Calculated properties

crystal  space group  case  method  remark  result
Ra₂YOsO₆  Fm3̄m, No. 225  -  PBEsol  not the ground state; doubtful: the moment doesn't fit the electron count, so bands are partly filled on this k-mesh  density of states within about 0.4 eV of the Fermi level 0.298 states/eV per atom; spin polarisation near the Fermi level 38.34 %; largest spin moment on one atom 1.357 μB
Ca₂Ir₄NiP₃  P4̄m2, No. 115  neutral calcium vacancy, 30 atoms per supercell  HSEsol  -  density of states within about 0.4 eV of the Fermi level 0.413 states/eV per atom
ScPd₅Te  P4/mmm, No. 123  neutral carbon interstitial, 28 atoms per supercell  HSE06  -  density of states within about 0.4 eV of the Fermi level 0.328 states/eV per atom
Ta₁₀Ge₇  P3̄1m, No. 162  substitutional tin impurity at the germanium site (6-fold site), substitution level 1/14  mBEEF  -  density of states within about 0.4 eV of the Fermi level 0.483 states/eV per atom
Ga₂Al₃N₃P₂  R3m, No. 160  substitutional germanium impurity at the phosphorus site (next to 1 Al and 3 Ga), substitution level 1/8  r2SCAN+SOC  -  density of states within about 0.4 eV of the Fermi level 0.092 states/eV per atom
Ti₂MoAl₅  P4/mmm, No. 123  substitutional hafnium impurity at the titanium site (site 2 of 2), substitution level 1/8  r2SCAN+SOC  -  density of states within about 0.4 eV of the Fermi level 0.609 states/eV per atom
Cu₃Pd₃Au₆In₄  Fmmm, No. 69  -  vdW-DF3-opt1  doubtful  density of states within about 0.4 eV of the Fermi level 0.355 states/eV per atom
Sc8P3Te3S  R-3m  -  r²SCAN  -  density of states within about 0.4 eV of the Fermi level 0.494 states/eV per atom